Within r²SCAN, Ta2FeSi2 (P4/mbm) (at 4 GPa) is found to have a lattice parameter a of 5.857 Å, a lattice constant c of 4.042 Å, a theoretical density of 11.35 g/cc, a mean distance to the closest neighbouring atom of 2.388 Å, a shortest Fe nearest-neighbour distance of 2.255 Å and a longest Fe–X distance (X = first-shell neighbor) of 2.255 Å. Cs1 O8 Sc1 Te2 (P-3m1, trigonal) (in the unit cell of ScCsSe<sub>2</sub>O<sub>8</sub>) was studied in GAM (remark: doubtful), where its direction-averaged hole mass m<sub>h</sub> (harmonic mean) equals 2.977 mₑ. Hf4 Se7 Te1 (P3m1, trigonal) (biaxially strained by -4.5% in the (0001) plane) was studied in rVV10, where its volume per atom equals 24.7 Å³/atom. Within r²SCAN+rVV10, HfNi2Ru4Zn (Amm2) is found to have a DOS within ~0.2 eV of E<sub>F</sub> of 0.868 states/eV per atom. Within PET-OMat-S+D3(BJ) (machine-learned potential), Br1 C1 N1 (Pmmn, orthorhombic) (pressurized to 1.5 GPa) is found to have a volume per atom of 19.4 Å³/atom. Hg1 Li2 S1 Se3 Si1 (Cm, monoclinic) (Cm atomic arrangement with 67% mixed pairs) was studied in HSE, where its calculated VBM–CBM gap equals 2.27 eV. Al2 Cu2 Rh1 (P4/m, tetragonal) ((001)-plane biaxial strain: -1.5%, cell clamped out of plane) was studied in LDA+SOC, where its DOS within ~0.2 eV of E<sub>F</sub> equals 0.400 states/eV per atom. Within PET-OMat-S (machine-learned potential), ZnHfO3 (R3c) is found to have a G<sub>VRH</sub> of 77.54 GPa, a Hill-averaged Young's modulus of 199.7 GPa, a C11 of 276.3 GPa, a C12 of 114.6 GPa, a C13 of 100.6 GPa and a C33 of 235.4 GPa. Fe1 Sb1 Se1 (P2<sub>1</sub>/c, monoclinic) was studied in r²SCAN (remark: doubtful), where its m<sub>e</sub>* equals 3.79 mₑ. Within Stillinger-Weber (force field), Cd2 Hg3 Se5 (I-4m2, tetragonal) is found to have a volume per atom of 28.0 Å³/atom. ScTa3 (Fm-3m) was studied in HSE, where its calculated VBM–CBM gap equals 0.00 eV. Within r²SCAN, As2 Fe3 O8 (P-1, triclinic) (biaxially strained by -1% in the (001) plane) is found to have a highest spin magnetic moment among all atomic sites of 3.474 Bohr magnetons, a strain energy per atom of 1.463 meV per atom and a mean biaxial stress (tension positive) of -1.789 GPa.